Simulation summary

Rb4US5 (I4); r2SCAN+rVV10; shortest U–S bond length: 2.51 Å; shortest Rb–S bond length: 3.21 Å
C₁₄H₁₈ClNO₂ (P-1); r2SCAN+rVV10; absolute value of the nuclear quadrupole coupling constant of chlorine: 67.7 MHz; maximum chlorine nuclear quadrupole resonance (NQR) frequency: 33.9 MHz
Tm₃Ru₄Ge₁₃ (Pm-3n); r²SCAN; electric field gradient (EFG) V_zz at ruthenium nuclei: 1.94 ×10²¹ V/m²; asymmetry parameter η of the Ru EFG tensor: 0.00; absolute value of the nuclear quadrupole coupling constant of ruthenium: 21.5 MHz; maximum ruthenium nuclear quadrupole resonance (NQR) frequency: 6.46 MHz
Sr2CrO4 (P21/m); r2SCAN+U; shortest Cr–O bond length: 1.74 Å; shortest Sr–O bond length: 2.47 Å
Ca2Cu3Si (Cm); r²SCAN; calculated energy band gap: 0.00 eV
Rb₂ScF₅ (C2/m); r²SCAN; elastic tensor component C44: 20.0 GPa; elastic tensor component C55: 18.0 GPa; elastic tensor component C66: 17.9 GPa; elastic tensor component C15: 0.7 GPa; elastic tensor component C25: 2.0 GPa; elastic tensor component C35: -2.5 GPa
Li₃Rh₂PuS₆ (C2/m); r²SCAN; largest magnetic moment from the spin density integrated over an atomic sphere: 4.55 Bohr magnetons
Pu₇SbBr₁₂ (R-3); r2SCAN+U; magnitude of the spin contribution to the plutonium magnetic moment in the presence of SOC: 5.29 Bohr magnetons; total spin magnetic moment with spin-orbit coupling: 40.08 μB per formula unit
Pd4GeSi3 (Pm); r²SCAN; Im ε_inter at ħω = 0.5 eV: 39; Im ε_inter at ħω = 0.75 eV: 24; Im ε_inter at ħω = 1 eV: 20; Im ε_inter at ħω = 1.25 eV: 15; Im ε_inter at ħω = 1.5 eV: 15; Im ε_inter at ħω = 2 eV: 19
ordered Cs₀.₇₅Rb₀.₂₅Cl (Cmmm); r2SCAN+rVV10; n-type DOS effective mass: 0.42 m₀; N_C (300 K): 6.8e+18 cm⁻³; energy offset of the second conduction band from the first: 0.39 eV; hole effective mass: 2.5 m₀; valence band DOS mass: 12 m₀; 300 K effective density of valence-band states N_V: 1.1e+21 cm⁻³
Ni(NH₃)₆(I₃)₂ (C2/c); r2SCAN+U+rVV10; nickel 3d occupation number per atom: 8.3; mean energy of the filled nickel 3d states measured from the valence band edge: -2.47 eV; nitrogen 2p occupation number per atom: 4.3; mean energy of the filled nitrogen 2p states measured from the valence band edge: -5.77 eV; hydrogen 1s occupation number per atom: 0.5; mean energy of the filled hydrogen 1s states measured from the valence band edge: -7.05 eV
HfTi2Se6 (P-31m); r2SCAN+rVV10; V/N: 23.1 Å³ per atom
Pb₂HgO₂BrCl (Cm); r2SCAN shifted to the HSE06 gap; lowest photon energy with direct absorption coefficient α_dir ≥ 1 μm⁻¹: 3.58 eV; calculated absorption threshold measured from the band-gap energy: 0.33 eV; lowest photon energy with direct absorption coefficient α_dir ≥ 10 μm⁻¹: 4.05 eV; direct absorption coefficient at 589 nm: 0.00 per μm; theoretical maximum power conversion efficiency of a 0.5 μm thick solar cell from direct absorption: 0.9 %
ZnN4H8Te (P21); r2SCAN+rVV10; heat of formation: -0.20 eV/atom
ReH₇C₂O₅ (P-1); r2SCAN+rVV10; electron effective mass m_e* (13° off the b-axis): 5.0 m₀; conduction-band effective mass 24° off the bc-plane normal: 8.6 m₀; electron mass 2° off the ab-plane normal: 49 m₀
FeNiAs (P4/nmm); r²SCAN; C_abs/V of a small sphere in water (400–700 nm): 15 μm²/μm³; C_abs/V of a small sphere in water (700–1350 nm): 6.6 μm²/μm³
MgUI₆ (C2/c); r2SCAN+rVV10; U atomic magnetic moment μ(U): 2.08 Bohr magnetons
Cs₂TlSb₂Cl₉ (P-3m1); r2SCAN+rVV10; n-type DOS effective mass: 2.2 m₀; N_C (300 K): 8.3e+19 cm⁻³; energy offset of the second conduction band from the first: 0.00 eV; hole effective mass: 1.1 m₀; valence band DOS mass: 1.5 m₀; 300 K effective density of valence-band states N_V: 4.6e+19 cm⁻³
zircon-type yttrium arsenate (I4₁/amd); r²SCAN; elastic tensor component C11: 250 GPa; elastic tensor component C12: 41.9 GPa; elastic tensor component C13: 94.2 GPa; elastic tensor component C33: 327 GPa; elastic tensor component C44: 66.1 GPa; elastic tensor component C66: 19.7 GPa
Ti2AlC MAX phase (P63/mmc); r²SCAN; Ti 3d contribution to N(E_F) in states per eV per Ti atom: 0.51; Al 3p contribution to N(E_F) in states per eV per Al atom: 0.12; C 2p contribution to N(E_F) in states per eV per C atom: 0.024
Sc6WO12 (R-3); r2SCAN shifted to the HSE06 gap; ordinary refractive index at 589 nm: 2.19; index of refraction for c-polarized light (589 nm): 2.15
Ba₂CuZnFe₂F₁₄ (C2/c); r2SCAN+U; absolute value of the nuclear quadrupole coupling constant of copper: 126 MHz; maximum copper nuclear quadrupole resonance (NQR) frequency: 64.7 MHz; electric field gradient (EFG) V_zz at zinc nuclei: 3.87 ×10²¹ V/m²; asymmetry parameter η of the Zn EFG tensor: 0.49; absolute value of the nuclear quadrupole coupling constant of zinc: 11.4 MHz; maximum zinc nuclear quadrupole resonance (NQR) frequency: 3.28 MHz
KPuI6 (R-3); r2SCAN+rVV10; net spin moment: 0.00 Bohr magnetons per atom
ScHf2N3 (P-3m1); r²SCAN; reflectance at 450 nm: 44 %; reflectance at 550 nm: 88 %; reflectance at 633 nm: 92 %; reflectance at 650 nm: 92 %